BaCuCoF6 (C2) by WC => maximum spin magnetic moment on a single atom 2.724 μ_B
ordered Hf0.5Ti0.5Ir2Ga (Cmmm, No. 65) by r2SCAN meta-GGA => vt (polycrystal) 2.626 km s⁻¹, θD from the mean sound velocity 354.8 K